Relaxed structures from a DFT study of Sc on Al's site at the threading edge (a-type) dislocation in AlN (P63mc)

They can include metastable forms and reference structures, such as a clean host or a free molecule. Learned potentials proposed many of the starting structures, and made any amorphous part.

The defect in the dipole's cell (Al339N340Sc), relaxed in r2SCAN:
680
Lattice="26.4386 0 -0.0002 1.6211 26.9622 -0.0001 0 0 9.9566" pbc="T T T"
Al 22.19 16.167 0.032
Al 20.377 21.904 0.009
Al 23.942 21.876 0.003
Al 23.458 19.033 0.067
Al 20.934 19.062 0.063
N 8.981 9.062 1.821
N 18.917 0.211 1.899
N 22.188 0.183 1.898
N 15.62 0.347 1.9
N 25.482 0.265 1.898
N 2.369 0.421 1.897
N 12.297 0.54 1.9
N 5.697 0.587 1.899
N 8.996 0.649 1.9
N 20.568 2.833 1.895
N 23.81 2.845 1.895
N 0.643 2.94 1.896
N 17.321 2.906 1.896
N 3.96 3.102 1.898
N 14.03 3.062 1.899
N 7.323 3.302 1.901
N 10.678 3.281 1.901
N 19.005 5.519 1.892
N 22.19 5.484 1.891
N 25.383 5.528 1.892
N 15.799 5.635 1.897
N 2.17 5.653 1.897
N 12.525 5.845 1.905
N 5.465 5.871 1.906
N 8.984 6.246 1.931
N 20.658 8.183 1.882
N 23.726 8.184 1.882
N 17.611 8.28 1.883
N 26.781 8.284 1.883
N 3.336 8.477 1.88
N 14.624 8.466 1.881
N 11.751 8.74 1.858
N 6.206 8.764 1.856
N 19.208 10.945 1.875
N 22.192 10.874 1.873
N 25.178 10.941 1.875
N 1.681 11.142 1.877
N 16.27 11.143 1.878
N 4.585 11.388 1.872
N 13.368 11.378 1.873
N 7.483 11.629 1.858
N 10.477 11.623 1.858
N 20.715 13.591 1.859
N 23.668 13.585 1.859
N 17.809 13.818 1.875
N 26.577 13.806 1.874
N 3.049 14.045 1.876
N 14.899 14.046 1.877
N 5.981 14.249 1.871
N 11.973 14.247 1.871
N 8.979 14.318 1.869
N 22.191 16.205 1.886
N 19.336 16.475 1.857
N 25.048 16.453 1.856
N 1.507 16.706 1.877
N 16.436 16.72 1.878
N 4.457 16.894 1.877
N 13.491 16.9 1.877
N 7.463 16.991 1.876
N 10.489 16.993 1.876
N 20.902 19.148 1.918
N 23.485 19.131 1.918
N 18.076 19.376 1.869
N 26.297 19.351 1.868
N 2.834 19.524 1.879
N 15.102 19.545 1.88
N 5.888 19.635 1.882
N 12.057 19.647 1.882
N 8.975 19.679 1.882
N 23.932 21.842 1.9
N 20.395 21.866 1.9
N 27.315 22.048 1.897
N 17.034 22.09 1.898
N 4.151 22.21 1.892
N 13.782 22.247 1.892
N 7.374 22.305 1.89
N 10.575 22.319 1.891
N 22.168 24.479 1.905
N 25.495 24.546 1.902
N 18.841 24.595 1.903
N 2.397 24.717 1.897
N 15.515 24.792 1.898
N 5.705 24.873 1.895
N 12.233 24.929 1.896
N 8.976 24.956 1.895
Al 22.191 20.675 2.392
Al 18.631 21.116 2.449
Al 25.713 21.083 2.449
Al 18.932 2.018 2.475
Al 22.189 1.988 2.475
Al 25.462 2.064 2.475
Al 2.331 2.216 2.476
Al 15.649 2.152 2.475
Al 12.325 2.35 2.476
Al 5.669 2.392 2.475
Al 8.997 2.466 2.475
Al 20.589 4.63 2.477
Al 23.794 4.641 2.477
Al 0.582 4.733 2.478
Al 17.378 4.704 2.477
Al 3.856 4.892 2.48
Al 14.126 4.858 2.48
Al 7.223 5.098 2.497
Al 10.785 5.074 2.502
Al 19.103 7.315 2.48
Al 22.192 7.278 2.479
Al 25.285 7.323 2.48
Al 1.912 7.444 2.482
Al 16.047 7.43 2.482
Al 4.903 7.636 2.484
Al 13.06 7.616 2.484
Al 7.719 7.941 2.493
Al 10.229 7.92 2.49
Al 20.68 9.972 2.478
Al 23.704 9.972 2.478
Al 17.681 10.075 2.479
Al 26.708 10.077 2.479
Al 3.217 10.276 2.478
Al 14.738 10.267 2.478
Al 6.114 10.539 2.474
Al 11.839 10.521 2.474
Al 8.979 10.762 2.472
Al 19.206 12.727 2.475
Al 22.19 12.65 2.473
Al 25.178 12.722 2.475
Al 1.665 12.938 2.476
Al 16.285 12.942 2.476
Al 4.576 13.176 2.475
Al 13.375 13.169 2.475
Al 7.495 13.38 2.477
Al 10.46 13.376 2.477
Al 23.688 15.342 2.472
Al 20.689 15.35 2.472
Al 17.815 15.612 2.474
Al 26.569 15.597 2.474
Al 3.038 15.838 2.476
Al 14.909 15.842 2.476
Al 5.984 16.024 2.477
Al 11.967 16.023 2.477
Al 8.977 16.089 2.477
Al 22.187 17.949 2.47
Al 24.969 18.228 2.477
Al 19.41 18.256 2.476
Al 1.402 18.501 2.473
Al 16.535 18.518 2.473
Al 4.392 18.679 2.475
Al 13.551 18.687 2.475
Al 7.442 18.773 2.475
Al 10.508 18.775 2.475
Al 2.569 21.296 2.466
Al 15.354 21.321 2.467
Al 5.789 21.418 2.471
Al 12.156 21.431 2.471
Al 8.977 21.464 2.472
Al 23.843 23.642 2.464
Al 20.485 23.664 2.463
Al 27.208 23.834 2.47
Al 17.132 23.882 2.47
Al 4.086 23.996 2.472
Al 13.842 24.039 2.472
Al 7.357 24.095 2.473
Al 10.597 24.111 2.473
Al 22.169 26.299 2.472
Al 18.867 26.405 2.472
Al 25.469 26.353 2.472
Al 2.359 26.51 2.473
Al 15.545 26.594 2.473
Al 5.683 26.669 2.473
Al 12.248 26.732 2.473
Al 8.977 26.757 2.473
N 7.689 7.847 4.344
N 10.262 7.832 4.344
N 8.978 10.732 4.33
N 20.67 15.316 4.336
N 23.706 15.308 4.335
N 22.185 17.887 4.349
N 19.405 18.217 4.348
N 24.973 18.187 4.348
N 18.93 2.038 4.386
N 22.19 2.009 4.385
N 25.464 2.09 4.384
N 2.333 2.245 4.386
N 15.646 2.176 4.387
N 5.674 2.42 4.391
N 12.318 2.376 4.391
N 8.997 2.49 4.391
N 20.59 4.643 4.38
N 17.381 4.717 4.382
N 23.794 4.656 4.38
N 0.579 4.75 4.381
N 3.852 4.913 4.386
N 14.129 4.876 4.387
N 7.235 5.128 4.394
N 10.765 5.108 4.394
N 19.107 7.312 4.372
N 22.192 7.279 4.371
N 25.281 7.322 4.371
N 1.899 7.436 4.369
N 16.06 7.418 4.37
N 4.871 7.61 4.364
N 13.091 7.589 4.365
N 20.677 9.961 4.365
N 23.706 9.962 4.365
N 17.673 10.057 4.366
N 26.715 10.061 4.365
N 14.732 10.245 4.367
N 3.223 10.255 4.366
N 6.119 10.509 4.355
N 11.835 10.491 4.356
N 22.189 12.633 4.358
N 19.189 12.703 4.358
N 25.194 12.699 4.358
N 1.681 12.916 4.366
N 16.269 12.918 4.366
N 13.361 13.147 4.364
N 4.59 13.155 4.363
N 7.503 13.361 4.353
N 10.451 13.356 4.354
N 17.802 15.587 4.365
N 26.583 15.572 4.363
N 3.048 15.82 4.367
N 14.899 15.823 4.367
N 5.991 16.011 4.364
N 11.959 16.009 4.364
N 8.976 16.078 4.363
N 1.396 18.485 4.366
N 16.54 18.501 4.367
N 4.39 18.673 4.371
N 13.553 18.679 4.371
N 7.442 18.771 4.371
N 10.508 18.772 4.371
N 22.187 20.732 4.413
N 18.641 21.122 4.395
N 25.698 21.091 4.396
N 2.559 21.308 4.386
N 15.364 21.329 4.386
N 5.785 21.43 4.381
N 12.16 21.441 4.381
N 8.977 21.474 4.379
N 20.484 23.692 4.39
N 23.843 23.668 4.39
N 17.131 23.906 4.388
N 27.207 23.861 4.386
N 4.087 24.022 4.385
N 7.358 24.116 4.383
N 10.597 24.129 4.383
N 13.842 24.059 4.385
N 22.168 26.321 4.39
N 18.863 26.43 4.389
N 25.471 26.38 4.388
N 2.361 26.541 4.386
N 15.54 26.621 4.388
N 5.687 26.698 4.387
N 8.979 26.781 4.387
N 12.245 26.755 4.387
Al 5.45 5.879 4.939
Al 12.536 5.851 4.94
Al 8.979 6.302 4.862
Al 8.98 9.002 4.942
Al 22.19 16.148 4.927
Al 23.459 19.048 4.939
Al 20.929 19.074 4.933
Al 18.915 0.236 4.963
Al 22.19 0.209 4.963
Al 25.486 0.295 4.962
Al 15.615 0.374 4.962
Al 2.372 0.452 4.963
Al 5.699 0.612 4.961
Al 12.293 0.565 4.961
Al 8.996 0.67 4.96
Al 17.32 2.926 4.962
Al 20.568 2.852 4.963
Al 23.811 2.867 4.962
Al 0.644 2.965 4.961
Al 3.959 3.129 4.959
Al 14.029 3.086 4.959
Al 7.323 3.327 4.953
Al 10.676 3.308 4.953
Al 19.009 5.529 4.961
Al 22.19 5.495 4.962
Al 25.379 5.54 4.961
Al 15.809 5.644 4.957
Al 2.16 5.665 4.956
Al 20.658 8.18 4.965
Al 23.726 8.182 4.965
Al 17.613 8.272 4.965
Al 26.779 8.277 4.965
Al 14.63 8.448 4.965
Al 3.329 8.462 4.965
Al 6.21 8.727 4.956
Al 11.747 8.704 4.956
Al 19.199 10.928 4.966
Al 22.191 10.861 4.966
Al 25.187 10.926 4.966
Al 1.692 11.122 4.965
Al 16.26 11.121 4.965
Al 4.597 11.365 4.963
Al 13.355 11.354 4.963
Al 7.494 11.6 4.961
Al 10.465 11.593 4.961
Al 20.704 13.567 4.968
Al 23.678 13.561 4.968
Al 17.795 13.793 4.963
Al 26.591 13.782 4.963
Al 3.064 14.023 4.964
Al 14.884 14.023 4.964
Al 5.994 14.229 4.965
Al 11.959 14.226 4.965
Al 8.978 14.302 4.964
Al 19.335 16.441 4.966
Al 25.048 16.418 4.967
Al 1.512 16.686 4.964
Al 16.431 16.699 4.964
Al 4.463 16.879 4.968
Al 13.484 16.884 4.968
Al 7.465 16.982 4.967
Al 10.487 16.983 4.967
Al 26.267 19.326 4.975
Al 18.103 19.351 4.974
Al 2.82 19.516 4.97
Al 15.115 19.534 4.97
Al 5.884 19.635 4.968
Al 12.061 19.645 4.968
Al 8.975 19.679 4.967
Al 20.371 21.903 5
Al 23.944 21.873 4.994
Al 17.036 22.11 4.968
Al 27.311 22.071 4.968
Al 4.148 22.228 4.966
Al 7.373 22.319 4.965
Al 10.577 22.332 4.965
Al 13.785 22.261 4.966
Al 22.167 24.505 4.965
Al 18.836 24.622 4.965
Al 25.498 24.575 4.965
Al 2.399 24.747 4.965
Al 15.512 24.816 4.964
Al 5.707 24.898 4.964
Al 12.232 24.948 4.963
Al 8.977 24.976 4.963
N 22.192 16.029 6.749
N 11.751 8.74 6.836
N 6.206 8.764 6.834
N 8.981 9.062 6.8
N 4.585 11.389 6.85
N 7.484 11.629 6.836
N 10.477 11.623 6.837
N 23.683 13.545 6.843
N 20.7 13.551 6.843
N 5.981 14.249 6.849
N 11.973 14.247 6.85
N 8.979 14.318 6.847
N 20.843 19.246 6.769
N 23.538 19.22 6.774
N 18.916 0.215 6.877
N 22.189 0.187 6.877
N 15.619 0.35 6.878
N 25.484 0.267 6.876
N 2.37 0.421 6.875
N 12.297 0.541 6.878
N 5.697 0.587 6.877
N 8.996 0.649 6.879
N 20.568 2.833 6.873
N 23.811 2.845 6.873
N 0.644 2.94 6.874
N 17.32 2.906 6.875
N 3.96 3.102 6.876
N 14.03 3.063 6.877
N 7.324 3.302 6.88
N 10.678 3.281 6.88
N 19.004 5.518 6.87
N 22.19 5.482 6.869
N 25.384 5.527 6.87
N 15.798 5.635 6.875
N 2.171 5.652 6.875
N 12.524 5.845 6.884
N 5.465 5.871 6.884
N 8.984 6.246 6.91
N 20.657 8.178 6.86
N 23.727 8.179 6.86
N 17.609 8.277 6.861
N 26.783 8.28 6.861
N 3.336 8.477 6.858
N 14.624 8.466 6.859
N 19.202 10.932 6.853
N 22.192 10.86 6.85
N 25.184 10.929 6.852
N 1.682 11.142 6.856
N 16.27 11.143 6.857
N 13.367 11.378 6.851
N 17.811 13.82 6.854
N 26.576 13.807 6.853
N 3.05 14.045 6.854
N 14.898 14.047 6.854
N 19.36 16.484 6.857
N 25.028 16.459 6.855
N 1.504 16.706 6.854
N 16.441 16.721 6.854
N 4.456 16.894 6.856
N 13.492 16.9 6.856
N 7.463 16.991 6.855
N 10.49 16.993 6.855
N 18.051 19.388 6.853
N 26.318 19.36 6.853
N 2.839 19.525 6.858
N 15.096 19.546 6.859
N 5.89 19.636 6.86
N 12.055 19.647 6.86
N 8.975 19.679 6.86
N 20.4 21.9 6.89
N 23.925 21.875 6.89
N 17.034 22.096 6.875
N 27.314 22.053 6.874
N 4.151 22.211 6.87
N 13.782 22.248 6.871
N 7.374 22.305 6.869
N 10.575 22.319 6.869
N 22.167 24.493 6.881
N 18.839 24.603 6.881
N 25.497 24.553 6.88
N 2.398 24.718 6.875
N 15.514 24.794 6.876
N 5.705 24.874 6.873
N 12.233 24.929 6.874
N 8.976 24.956 6.874
Al 22.179 20.721 7.334
Al 22.19 12.633 7.45
Al 20.694 15.306 7.446
Al 23.685 15.298 7.447
Sc 22.18 17.918 7.428
Al 19.403 18.293 7.432
Al 24.972 18.26 7.433
Al 18.633 21.126 7.425
Al 25.707 21.09 7.423
Al 2.568 21.297 7.444
Al 15.355 21.322 7.445
Al 5.789 21.418 7.449
Al 12.155 21.432 7.45
Al 20.485 23.689 7.447
Al 23.842 23.665 7.446
Al 27.208 23.837 7.448
Al 17.132 23.886 7.448
Al 4.086 23.997 7.45
Al 18.931 2.02 7.453
Al 22.19 1.991 7.453
Al 25.463 2.066 7.453
Al 2.331 2.216 7.454
Al 15.648 2.153 7.454
Al 5.67 2.392 7.454
Al 12.324 2.35 7.454
Al 8.997 2.466 7.454
Al 20.588 4.63 7.455
Al 23.795 4.641 7.455
Al 0.583 4.733 7.456
Al 17.377 4.704 7.456
Al 3.857 4.892 7.458
Al 14.125 4.858 7.458
Al 7.223 5.098 7.475
Al 10.785 5.074 7.48
Al 19.102 7.313 7.458
Al 22.192 7.276 7.457
Al 25.287 7.321 7.458
Al 1.914 7.443 7.461
Al 16.046 7.428 7.461
Al 4.904 7.636 7.462
Al 13.06 7.616 7.463
Al 7.719 7.941 7.471
Al 10.229 7.92 7.468
Al 20.678 9.966 7.456
Al 23.706 9.966 7.456
Al 17.677 10.069 7.458
Al 26.712 10.071 7.458
Al 3.218 10.276 7.456
Al 14.738 10.268 7.456
Al 6.115 10.539 7.452
Al 11.839 10.521 7.452
Al 8.979 10.762 7.45
Al 19.193 12.709 7.457
Al 25.19 12.704 7.457
Al 1.666 12.94 7.454
Al 16.284 12.944 7.454
Al 4.577 13.177 7.453
Al 13.375 13.17 7.453
Al 7.496 13.38 7.455
Al 10.46 13.376 7.455
Al 17.821 15.617 7.452
Al 26.565 15.6 7.452
Al 3.036 15.838 7.453
Al 14.912 15.842 7.453
Al 5.984 16.024 7.455
Al 11.967 16.023 7.455
Al 8.977 16.089 7.455
Al 1.41 18.499 7.454
Al 16.525 18.517 7.455
Al 4.394 18.679 7.454
Al 13.548 18.687 7.454
Al 7.443 18.773 7.454
Al 10.507 18.775 7.454
Al 8.977 21.464 7.451
Al 13.842 24.039 7.45
Al 7.357 24.095 7.451
Al 10.597 24.111 7.451
Al 22.169 26.308 7.45
Al 18.865 26.41 7.451
Al 25.472 26.358 7.451
Al 2.359 26.511 7.452
Al 15.544 26.596 7.451
Al 5.683 26.669 7.451
Al 12.248 26.732 7.451
Al 8.977 26.757 7.451
N 19.107 7.312 9.35
N 22.192 7.279 9.35
N 25.281 7.322 9.35
N 1.898 7.436 9.348
N 16.061 7.419 9.349
N 4.871 7.61 9.342
N 13.091 7.589 9.343
N 7.689 7.847 9.322
N 10.262 7.832 9.322
N 20.677 9.962 9.344
N 23.707 9.963 9.344
N 17.674 10.058 9.346
N 26.715 10.062 9.345
N 14.733 10.246 9.345
N 3.222 10.256 9.344
N 6.119 10.509 9.333
N 11.835 10.491 9.335
N 8.978 10.732 9.308
N 22.189 12.631 9.335
N 19.189 12.706 9.341
N 25.194 12.701 9.34
N 1.68 12.918 9.343
N 16.271 12.92 9.344
N 13.361 13.147 9.342
N 4.59 13.155 9.341
N 7.503 13.361 9.331
N 10.452 13.356 9.332
N 20.695 15.328 9.327
N 23.682 15.32 9.327
N 17.807 15.591 9.338
N 26.578 15.575 9.337
N 3.046 15.819 9.344
N 14.901 15.822 9.345
N 5.991 16.011 9.342
N 11.96 16.009 9.342
N 8.976 16.078 9.341
N 19.433 18.243 9.317
N 24.948 18.211 9.316
N 1.393 18.483 9.347
N 16.544 18.499 9.348
N 7.442 18.771 9.35
N 10.509 18.772 9.35
N 18.93 2.039 9.364
N 22.19 2.01 9.363
N 25.464 2.09 9.363
N 2.333 2.245 9.364
N 15.646 2.176 9.366
N 5.674 2.42 9.369
N 12.318 2.376 9.37
N 8.997 2.49 9.37
N 20.59 4.643 9.358
N 17.381 4.717 9.361
N 23.794 4.656 9.358
N 0.579 4.751 9.36
N 3.852 4.913 9.365
N 14.129 4.876 9.366
N 7.235 5.128 9.373
N 10.765 5.108 9.372
N 4.388 18.673 9.35
N 13.555 18.679 9.35
N 22.176 20.723 9.405
N 18.639 21.128 9.369
N 25.699 21.096 9.37
N 2.558 21.307 9.364
N 15.365 21.329 9.364
N 5.785 21.43 9.359
N 12.16 21.44 9.359
N 8.977 21.474 9.358
N 20.484 23.7 9.372
N 23.842 23.676 9.372
N 17.131 23.907 9.367
N 27.208 23.862 9.365
N 4.087 24.022 9.363
N 7.358 24.116 9.362
N 10.597 24.129 9.361
N 13.842 24.059 9.363
N 22.168 26.324 9.369
N 18.863 26.431 9.368
N 25.472 26.381 9.367
N 2.362 26.542 9.365
N 15.54 26.621 9.367
N 5.687 26.698 9.365
N 8.979 26.781 9.365
N 12.245 26.755 9.366
N 22.186 17.893 9.472
Al 8.979 6.302 9.84
Al 18.914 0.237 9.942
Al 22.19 0.21 9.942
Al 25.486 0.295 9.941
Al 15.615 0.375 9.941
Al 2.372 0.452 9.941
Al 5.699 0.612 9.939
Al 12.293 0.565 9.939
Al 8.996 0.67 9.938
Al 17.32 2.927 9.94
Al 20.568 2.853 9.941
Al 23.811 2.867 9.941
Al 0.644 2.965 9.94
Al 3.959 3.129 9.937
Al 14.029 3.086 9.938
Al 7.323 3.327 9.931
Al 10.676 3.308 9.931
Al 19.009 5.529 9.94
Al 22.19 5.495 9.94
Al 25.379 5.541 9.939
Al 15.809 5.644 9.936
Al 2.16 5.665 9.935
Al 5.45 5.879 9.917
Al 12.536 5.851 9.919
Al 20.658 8.181 9.943
Al 23.726 8.182 9.943
Al 17.613 8.272 9.944
Al 26.778 8.278 9.944
Al 14.63 8.449 9.943
Al 3.329 8.462 9.943
Al 6.21 8.727 9.934
Al 11.747 8.704 9.934
Al 8.98 9.002 9.92
Al 19.199 10.93 9.946
Al 22.191 10.862 9.945
Al 25.186 10.927 9.946
Al 1.691 11.123 9.943
Al 16.26 11.123 9.943
Al 4.597 11.365 9.942
Al 13.355 11.354 9.942
Al 7.494 11.6 9.94
Al 10.465 11.593 9.94
Al 20.707 13.57 9.942
Al 23.675 13.564 9.942
Al 17.795 13.797 9.942
Al 26.591 13.785 9.943
Al 3.065 14.023 9.943
Al 14.884 14.023 9.943
Al 5.994 14.229 9.943
Al 11.959 14.226 9.943
Al 8.978 14.302 9.942
Al 25.045 16.427 9.932
Al 19.339 16.451 9.93
Al 1.51 16.684 9.946
Al 16.433 16.697 9.945
Al 4.462 16.879 9.946
Al 13.485 16.883 9.946
Al 7.465 16.982 9.945
Al 10.487 16.983 9.945
Al 26.265 19.329 9.944
Al 18.107 19.355 9.944
Al 2.818 19.516 9.949
Al 15.118 19.534 9.949
Al 5.883 19.635 9.947
Al 12.062 19.644 9.947
Al 8.975 19.679 9.946
Al 17.037 22.111 9.946
Al 27.31 22.072 9.946
Al 4.147 22.228 9.944
Al 7.373 22.319 9.944
Al 10.577 22.331 9.943
Al 13.786 22.26 9.944
Al 22.167 24.508 9.947
Al 18.835 24.623 9.945
Al 25.499 24.576 9.945
Al 2.399 24.747 9.943
Al 15.511 24.816 9.942
Al 5.707 24.898 9.942
Al 12.232 24.948 9.941
Al 8.977 24.976 9.941
